{"compound": "Co2Pt5Sn", "space_group": "#139", "method": "MS-B86bl", "remark": "doubtful: it includes the strain energy of another functional's geometry", "formation energy per atom [eV/atom]": -0.3}
{"compound": "GeNbZn2", "space_group": "#123", "method": "MS-B86bl", "formation energy per atom [eV/atom]": -0.1}
{"compound": "Fe5In", "space_group": "#164", "method": "PET-OMat-S (machine-learned potential)", "formation energy per atom [eV/atom]": 0.1}
{"compound": "HfMoS6Sn", "space_group": "#8", "method": "TM", "remark": "doubtful: it includes the strain energy of another functional's geometry", "formation energy per atom [eV/atom]": -0.9}
{"compound": "In6S4Se2Te3", "space_group": "#8", "method": "PET-OMAD-S (machine-learned potential)", "remark": "doubtful: it includes the strain energy of another functional's geometry", "formation energy per atom [eV/atom]": -0.4}
{"compound": "AlBi2In4P3", "space_group": "#119", "method": "AM05", "formation energy per atom [eV/atom]": 0.0}
{"compound": "NScSnTi", "space_group": "#187", "method": "MACE-MPA-0 (machine-learned potential)", "formation energy per atom [eV/atom]": -1.2}
{"compound": "Zn8S5Se2Te", "space_group": "P3m1", "method": "WC", "remark": "doubtful: it includes the strain energy of another functional's geometry", "formation energy per atom [eV/atom]": -0.7}
{"compound": "AsSbY2", "space_group": "#164", "method": "PET-MAD-S 1.6 (machine-learned potential)", "formation energy per atom [eV/atom]": -1.5}
{"compound": "AuNi9Sn2", "space_group": "#123", "method": "PET-OMat-S (machine-learned potential)", "formation energy per atom [eV/atom]": -0.1}
{"compound": "C3N4Zr7", "space_group": "#166", "method": "r2SCAN meta-GGA", "formation energy per atom [eV/atom]": -1.6}
{"compound": "CoInRuV", "space_group": "#99", "method": "r2SCAN meta-GGA", "formation energy per atom [eV/atom]": -0.2}